First-principles data

At the B3LYP level, NaCl-type lithium bromide shows a highest zone-centre mode frequency (LO/TO splitting included) of 313 cm-1 and a longitudinal optical phonon frequency at the Γ point of 313 cm-1. In the lab, it shows a zone-centre LO phonon of 325 cm⁻¹ (NaCl type, infrared reflectivity oscillator fit). According to B3LYP, α-calcium difluoride has a highest zone-centre mode frequency (LO/TO splitting included) of 463 cm-1 and a longitudinal optical phonon frequency at the Γ point of 463 cm-1. In experiments on it, the zone-centre LO phonon is 482 cm⁻¹ (fluorite, F1u mode, infrared). According to HSE06+D3, fluorite CdF2 (Fm-3m) has a highest zone-centre mode frequency (LO/TO splitting included) of 393 cm-1 and a longitudinal optical phonon frequency at the Γ point of 393 cm-1. Experiment gives CdF2 (Fm-3m) a zone-centre LO phonon of 403 cm⁻¹ (fluorite, 80 K). At the optB86b-vdW level, orthorhombic PdSe2 (Pbca) (remark: the same as without the splitting, since it is a metal in optB86b-vdW) shows a highest zone-centre mode frequency (LO/TO splitting included) of 199 cm-1.